crystal  space group  system  method  remark  anisotropic ¹⁹⁵Pt hyperfine coupling constant b (A∥ = a + 2b) [MHz]
HfZrO4  Pc  Pt on Hf's site, polar orthorhombic phase, Hf and Zr in alternate (001) planes, charge -3, spin 1/2, about C1 symmetry, nucleus: Pt with 3 O at 2.00 to 2.26 Å, 1 Zr at 2.77 Å and 1 Hf at 2.94 Å, part of the defect and with the most spin  PBEsol on HSE06 geometries  transition-metal guests' couplings missed their lab check; this charge is never the stable one; the orbital term is left out, and may be large  -202